Computed values

We ran r²SCAN+rVV10 on the band of the scissor of CH2 bonded to two C (mixed with the antisymmetric deformation of CH3 bonded to C; one mode per cell) at the reacting site before the step O-H* + O-Si(nPr)Cl2* → (O)2Si(nPr)Cl* + HCl (earlier: Si(nPr)Cl3 binds at O-H and loses Cl as HCl) on SiO2 (amorphous, surface OH: 4.1 nm⁻²) (lateral cell size 1.5 nm²) (remark: such values missed their lab check in r2SCAN+rVV10; one small patch, and a learned potential made the glass) and found that its harmonic frequency is 1475 1/cm.